First-principles data

oxygen vacancy near the a-HfO<sub>2</sub>/a-SiO<sub>2</sub> interface, at a depth of 0.3 Å in amorphous HfO<sub>2</sub> from interface 1, with 1 Hf and 1 Si nearest neighbors by HISS (remark: one site in one model; shallow levels aren't counted; a lower structure may be missing) -> most stable defect charge state with the Fermi energy at the amorphous HfO<sub>2</sub> valence-band edge 2 e, equilibrium charge state at E<sub>F</sub> = E<sub>C</sub> in a-HfO<sub>2</sub> 0.00 e
interstitial H near the a-HfO<sub>2</sub>/a-Al<sub>2</sub>O<sub>3</sub> interface, 1.9 Å deep in the amorphous Al<sub>2</sub>O<sub>3</sub> measured from interface #2, number of bonds: 1 to O for charge +1 e, 2 to Hf for charge -1 e by HISS (remark: one site in one model; shallow levels aren't counted; its depth differs with its charge) -> most stable defect charge state with the Fermi energy at the amorphous HfO<sub>2</sub> valence-band edge 1 e, equilibrium charge state at E<sub>F</sub> = E<sub>C</sub> in a-HfO<sub>2</sub> -1 e